Simulation summary

* Co₃Ni₂ in R3̄m, #166: r²SCAN + spin-orbit coupling magnetocrystalline anisotropy field μ₀H_A 1.0 T